DFT results

amorphous oxide with a metal composition of In:Ga:Zn = 3:1:1, Zn atom (neighbours O at 1.95, 1.99 and 2.03 Å; H at 1.63 Å; nearest metal Zn at 2.79 Å; 1.63 Å from the defect) at interstitial H (charge -1; as H on metal; nearest metals Zn at 1.6 Å, Zn at 1.7 Å, In at 2.6 Å, In at 2.7 Å and In at 3.5 Å) by HSE06 on r2SCAN geometries (remark: such values missed their lab check; a learned potential made the glass; usually not the lowest form at this charge; includes a lasting rearrangement of the glass; the sign means little, as η is near 1) -> QCC C_Q for Zn-67 13.9 MHz, EFG asymmetry parameter η 0.91
amorphous HfO2 with 6.7 F per nm², reaction F* + BuSH → SBu* + HF (BuSH = butanethiol), 1.19 nm² cell by ωB97M-V//r2SCAN+rVV10 (remark: r2SCAN+rVV10 missed its lab check on barriers; one patch of a glass that a learned potential made; the slab has a lower form) -> saddle-point energy relative to the isolated reactants -0.06 eV
aqueous-phase reaction of [Co(H₃SiO₄)(H₂O)₅]⁺ with H₃SiO₄⁻ giving [Co(H₃SiO₄)₂(H₂O)₄] + H₂O, ligand, in any protonation state: silicate by r2SCAN-D4/SMD//B3LYP-D4 with 12 explicit outer waters (remark: the same calculation in ωB97M-V/SMD missed its lab check; the method's mean absolute error on like measurements is 1.9 log units) -> base-10 logarithm of the binding constant K at 25 °C 4.6
gas-phase reaction HF + cyclo[OSiH2OSiH2OSiH2OSiH2] → HOSiH2OSiH2OSiH2OSiH2F, second reactant: a molecular model of a siloxane ring of four Si; surface modeled: silica by ωB97X-D3(BJ) -> H–F bond distance (reacting bond, first reactant) 0.93 Å, Mayer bond order (MBO) of the reactive H–F bond in the first reactant 0.97, second reactant's reacting Si–O bond length 1.63 Å, Mayer bond order of the second reactant's reacting silicon–oxygen bond 1.12, Hirshfeld partial charge on Si at the reaction site of the second reactant 0.5 e
P-4m2 Si₃Ge with 7.5×10²⁰ As atoms/cm³ occupying 6.25% of the Ge positions, ordered alloy, periodic array of neutral dopants, at the undoped r2SCAN lattice, no spin-orbit coupling by TASK on r2SCAN geometries (remark: not checked against measurements) -> v_doped/v_undoped (band velocity at the Fermi surface, supercell folding corrected) 0.99, spectral weight of the unfolded band at the Fermi surface 93 %, relative As weight in the band's Fermi-surface states 4.5 %, pre-doping band weight on the replaced atom at EF 1.6 %
F on Te's site in free-standing monolayer 2H-MoTe2 by HSE06 (remark: the spin is unsure; may be a broken-symmetry spin state; such sites, shapes and spins missed their lab check) -> total magnetic moment (spin only) in charge state -1 2 μB
elementary step CHCCHCHCHC* → CCHCHCHC* + CH* on the Ru/Si-terminated (110) surface of RuSi in the CsCl structure type by rev-vdW-DF2 (remark: the barrier may be too low, as DFT didn't follow the whole path) -> breaking C–C bond length in the transition state 2.05 Å, ν‡ (magnitude of the imaginary frequency, fixed slab) 284 cm^-1, net charge on the adsorbate at the saddle point (Bader partitioning) -2.90 e, ΔZPE‡ (forward) -0.09 eV
BCl₃ adsorbate on hydroxylated hexagonal wurtzite ZnO(101̄0) with surface densities of 3.0 nm⁻² terminal OH, 3.0 nm⁻² bridging OH and 3.0 nm⁻² H₂O, coverage 0.75 per nm², intact by r2SCAN+rVV10 (remark: at best metastable, as a reacted form is lower in r2SCAN+rVV10; a bond of the surface opens) -> shortest B(adsorbate)-O(surface) bond length 1.42 Å, minimum H-bond length, surface O-H···Cl (H···acceptor distance) 2.24 Å, largest change in B–Cl bond distance upon adsorption 0.190 Å
pyridine adsorbed on amorphous Si3N4 with 4.3 NH2 and 4.3 NH per nm², coverage 0.86 per nm², intact by RPA+rSE@PBEsol//r2SCAN+rVV10 (remark: not checked against measurements; one small patch, and a learned potential made the glass; the surface is metastable, as it has a lower form) -> adsorption energy, defined as E(adsorbate/surface) − E(surface) − E(free adsorbate) -0.73 eV
N-vacancy defect near the interface between Al₂O₃ and GaN(0001), 3.5 Å into the GaN from interface 2, the N face, (000-1), of GaN against Al2O3, at a site bonded to 4 Ga by HSE06 (remark: one site in one model; shallow levels aren't counted) -> lowest-energy charge state with the Fermi level at the GaN valence band edge 3 e, stable charge state at the CBM of GaN -1 e
dissociation of gaseous AgCl(C₂H₄) into AgCl and C₂H₄ by ωB97M-V//ωB97X-D3(BJ) (remark: not checked against measurements) -> dissociation energy at 0 K 1.06 eV
F adlayer on the mixed Co/Si-terminated CoSi(100) surface, 1.17 nm² cell by optB88-vdW//rev-vdW-DF2 (remark: not checked against measurements; the surface itself rearranges; at best metastable in rev-vdW-DF2) -> E_form per adsorbate (mean, 7.7 nm⁻², F₂(g) reference) -3.58 eV
oxygen monovacancy in the near-interface region of nitrogen-incorporated SiO₂ on the 4H-SiC polar faces, 0.9 Å into the amorphous SiO2 from interface 1, the Si face, (0001), of 4H-SiC against nitrided SiO2 by HISS (remark: one site in one model; shallow levels aren't counted) -> most stable defect charge state at the valence-band edge of 4H-SiC 2 e, q(EF = EC), 4H-SiC 0.00 e
RhCl(CO)₂* → RhCl(CO)* + CO* on Rh(111) by RPBE//rev-vdW-DF2 (remark: this method puts whole depositions too far uphill) -> reaction energy with each species adsorbed separately -0.46 eV
amorphous Al2O3 with 7.2 OH per nm², F atom (bonded to C; one of 2 alike) of intact adsorbed CF2, coverage 0.90 per nm² by r2SCAN ΔSCF on r2SCAN+rVV10 geometries (remark: its lab check passed, but had no case like this; one small patch, and a learned potential made the glass; the surface is metastable, as it has a lower form; at best metastable, as a reacted form is lower; a bond of the surface opens) -> F 1s XPS peak position on a binding-energy scale zeroed at the adsorbate-free surface's vacuum level and calibrated with one measured line 690.94 eV
amorphous In-Zn oxide (In:Zn = 2:1), H atom (of a hydroxyl; nearest O at 0.980 and 1.85 Å; its O has Zn at 2.06 Å (which has 4 O), In at 2.23 Å (6 O), In at 2.31 Å (6 O)) at interstitial H (charge +1; as a hydroxyl; nearest metals In at 2.6 Å, Zn at 2.6 Å, In at 2.7 Å, In at 3.1 Å and In at 3.2 Å) by HSE06 on r2SCAN geometries (remark: such values missed their lab check, which had only other elements; a learned potential made the glass; includes a lasting rearrangement of the glass) -> ²H quadrupole coupling constant C_Q 0.250 MHz, EFG asymmetry parameter η 0.01
the reaction AlH3* + ScBr3* → AlH3Br* + ScBr2* on Al/Sc-terminated Al3Sc(111) by optB88-vdW//rev-vdW-DF2 (remark: the same calculation in rev-vdW-DF2 missed its lab check; the saddle is only one stage's, and another may be higher; DFT didn't follow the whole path; the top lies below the separated reactants or products) -> activation energy Ea (reference: reactants adsorbed separately) 0.57 eV
a-InGaZnO₄ (6.9 OH/nm²), C atom (bonded to 3 H and N; one of 8 alike) of intact adsorbed Ti(NMe2)4, coverage 0.86 per nm² by PBEsol ΔSCF on r2SCAN+rVV10 geometries (remark: its lab check passed, but had no case like this; one small patch, and a learned potential made the glass; the surface is metastable, as it has a lower form) -> C 1s XPS peak position on a binding-energy scale zeroed at the adsorbate-free surface's vacuum level and calibrated with one measured line 290.39 eV
aluminium nitride, interstitial O, charge 0, Cs symmetry, local vibrational mode: the only one by r²SCAN -> harmonic frequency 1053 cm^-1, ω_harm (¹⁶O→¹⁸O at defect O) 1018 cm^-1, harmonic LVM frequency for ¹⁵N instead of ¹⁴N at one nitrogen located 1.47 Å from the defect oxygen 1042 cm^-1
gas-phase reaction [Cu(OH)]2 → 2 Cu(OH) by a collision-limit estimate on r2SCAN-D4//PBE0-D3(BJ) (remark: not checked against measurements) -> upper-bound log10 k(p→∞) at 200 °C, with k in s⁻¹ -7.6, upper-bound log10 k(p→∞) at 300 °C, with k in s⁻¹ -3.4, upper-bound log10 k(p→∞) at 400 °C, with k in s⁻¹ -0.4
bare (110) face of tungsten, reaction Hf(OtBu)4 → Hf(OtBu)3* + OtBu* (Hf(OtBu)4 = tetrakis(tert-butoxo)hafnium) at a full inhibitor layer of trimethoxy(propyl)silane (bound by Si(nPr)(OMe)3 → SiC5H13O2* + CH2O* + ½ H2; 2.0 per nm²), 1.48 nm² cell by rev-vdW-DF2//r2SCAN+rVV10 (remark: not checked against measurements; from a constrained structure, not a true saddle; the inhibitors move aside, over an unknown barrier) -> saddle-point energy relative to the isolated reactants 3.91 eV, energy barrier with respect to the adsorbed state 4.81 eV, change in transition-state energy due to the inhibitor (inhibited − uninhibited, most favorable site on each) 6.14 eV
gas-phase electron-impact dissociative ionization LuBr₂ + e⁻ → Br⁺ + LuBr + 2e⁻ by PBE0-D3(BJ)//ωB97X-D3(BJ) (remark: not checked against measurements) -> 0 K thermochemical threshold energy 15.69 eV
elemental ruthenium in #194, Ru-site Hf at the energy barrier top for 1/3[1̄21̄0] shear on (101̄0) by RPBE on r2SCAN geometries (remark: not checked against measurements; the reference site may not be converged) -> E_seg at the site nearest the fault plane, negative for binding -0.849 eV
a-Si₂N₂O surface with 1.7 NH₂ nm⁻², 3.4 OH nm⁻² and 3.4 NH nm⁻², PH3 adsorbed, 1.18 nm² cell, gas at 10 Pa by transition-state theory on HSE06-D3(BJ)//r2SCAN+rVV10 (remark: not checked against measurements; one patch of a glass that a learned potential made; the slab has a lower form) -> log10 of the fractional coverage of physisorbed or chemisorbed intact molecules in equilibrium with the gas at 250 °C, not counting reactions -7.0
gas-phase dissociative electron attachment e⁻ + C5F10O → i-C3F7 + CF3CO⁻, parent molecule: perfluoro(3-methyl-2-butanone) by PBE0-D3(BJ)//ωB97X-D3(BJ) (remark: not checked against measurements) -> 0 K thermochemical threshold energy 1.71 eV
tetragonal lead(II) titanate in #99, Ga replacing Ti, with the pure elements as reservoirs by HSE06 (remark: a hybrid suits this metal reservoir poorly; not checked against measurements) -> defect formation energy at mid-gap 4.48 eV, q minimizing the formation energy E_f(q) at EF = Eg/2 above the VBM -1 e, formation energy (charge -1, Fermi level at VBM) 6.06 eV
bare (110) face of molybdenum, MoCl5 adsorbed on a full inhibitor layer of imidazole (bound by imidazole → C3H3N2* + ½ H2; 5.9 per nm²), less one molecule per cell,, 1.54 nm² cell, gas at 10 Pa by transition-state theory on optB88-vdW//r2SCAN+rVV10 (remark: not checked against measurements; each molecule is taken to wait as the bound ion; the adsorbed precursor is ionized, so this holds only at about one per cell; with estimated vibrations) -> log10 of the fractional coverage of physisorbed or chemisorbed intact molecules in equilibrium with the gas at 400 °C, not counting reactions 0.0
gas-phase reaction SiBr3N(CH3)2 → SiBr2N(CH3)2 + Br by ωB97M-V//PBE0-D3(BJ) (remark: not checked against measurements) -> molar enthalpy of reaction at 298 K 373.4 kJ/mol
gas-phase reaction CoCp(CO) + Si(OH)(NH2)3 → CoH(OSi(NH2)3)Cp(CO), second reactant: a molecular model of a silanol on nitride; surface modeled: silicon nitride by ωB97X-D3(BJ) -> entropy of activation at 298 K with respect to the free reactants (singlet channel, 1 bar standard state) -203.6 J/(mol K), vibrational zero-point component of Δ‡H on the singlet PES referenced to the separated reactants -3.5 kJ/mol
rutile SnO2 in P42/mnm, Fe on Sn's site, charge +1, 3 unpaired electrons, no free-carrier scattering, 1e20 defects/cm³, 300 K, relaxation-time approximation by PBEsol (partly with r2SCAN force constants) + T-matrix and Boltzmann transport (remark: the same calculation in r2SCAN missed its lab check on dopants that give free carriers; the defect's scattering is probably a little low; leaves out scattering by the defect's spin or reorientation; the change in the bonds probably reaches beyond the atoms calculated; sensitive to a small gap between the defect's levels) -> 50% accumulation frequency of the lattice thermal conductivity 2.6 THz, phonon mean-free-path threshold below which 50% of heat conduction occurs 66 nm
methylated amorphous SiO₂ with 2.8 Si-CH₃/nm² and 1.4 OH/nm² (model of SiOCH), reaction OH* + HCOOH → O2CH* + H2O, 1.45 nm² cell by rev-vdW-DF2//r2SCAN+rVV10 (remark: not checked against measurements; one patch of a glass that a learned potential made; the slab may have a lower form) -> final-state energy with products adsorbed, relative to reactants at infinite separation -0.20 eV, overall reaction energy, separated reactants to separated products 0.12 eV, desorption energy of the gaseous by-product 0.32 eV
elemental tantalum in #136, solute Si atoms by optB86b-vdW on r2SCAN geometries (remark: the same calculation in r2SCAN missed its lab check) -> equilibrium activation energy for diffusion by the interstitial mechanism, relative to its most stable site 3.60 eV